DFT results

Calculations on Bi4Se4TeS (space group C2/m) with r2SCAN+rVV10 yield a calculated band-gap energy of 0.6 eV. Calculations on the (110) ZnCaBa surface (space group P4/nmm) (8.1 Å slab) with HSE12s yield a calculated band-gap energy of 0.0 eV. With BEEF-vdW, we obtain for InBiF6 (space group R-3) a calculated band-gap energy of 4.3 eV. With DFT (r2SCAN), we obtain for RhCs4O4 (space group C2/m) a calculated band-gap energy of 1.0 eV. With HISS, we obtain for the (010) CuLa2Si2 surface (space group C2/m) (4.2 Å slab) a calculated band-gap energy of 0.0 eV. Calculations on the (110) surface of Sr3Zn2Sn4 (space group C2/m) (8.7 Å film) with HISS yield a calculated band-gap energy of 0.0 eV. Calculations on the (001) Au2Ni surface (space group C2/m) (13.4 Å slab) with hybrid DFT (HSE06) yield a calculated band-gap energy of 0.0 eV. With DFT (PBEsol), we obtain for the (10-10) Al3PdRh2Hf3 surface (space group P-62m) (18.5 Å slab) a calculated band-gap energy of 0.0 eV. Calculations on the (11-20) surface of BaIrO3 (barium iridate) (space group P63mc) (11.4 Å slab) with HISS yield a calculated band-gap energy of 0.0 eV. In experiments on bulk BaIrO3 (9R, C2/m), the optical gap is 0.15 eV (single crystal, approximate, gap opening below the 180 K magnetic transition). With HISS, we obtain for the (010) surface of K2PbSSe (space group P21/m) (8.6 Å film) a calculated band-gap energy of 2.8 eV. With hybrid DFT (HSE06), we obtain for a (010)-oriented slab of PbO2 (lead dioxide) (thickness ≈ 15 Å, Se substituted for the outermost O) a calculated band-gap energy of 0.0 eV. Calculations on SnCu2Zr (space group P63/mmc) with HSE12s yield a calculated band-gap energy of 0.0 eV. With HISS, we obtain for the (100) Ba2HgSbBi surface (space group Cmc21) (4.9 Å slab) a calculated band-gap energy of 1.5 eV. Calculations on a sheet of In2Po5 (space group C2/m) (1 layer) with HSE12 yield a calculated band-gap energy of 1.7 eV. Calculations on the (010) surface of InGaP2 (space group Cm) (10.0 Å film) with mTASK yield a calculated band-gap energy of 2.0 eV. In experiments on bulk Ga0.5In0.5P (alloy, F-43m), the band gap is 1.9 eV (298 K, direct, random alloy (disordered Ga/In)). With DFT (r2SCAN), we obtain for a sheet of PbGe2Br6 (space group C2/m) (1 layer) a calculated band-gap energy of 2.7 eV.